Calculated properties

At the PBE0-D3(BJ)/SMD//B3LYP-D4 with 12 explicit outer waters level, the acid dissociation [Ti(C6H4O2)(OH)2(H2O)2] ⇌ [Ti(C6H4O2)(OH)3(H2O)]⁻ + H⁺ in water (ligand, in any protonation state: catecholate) (remark: the same calculation in ωB97M-V/SMD missed its lab check; the method's mean absolute error on like measurements is 2.2 log units) shows a negative base-10 logarithm of the acid dissociation constant at 25 °C of 1.5.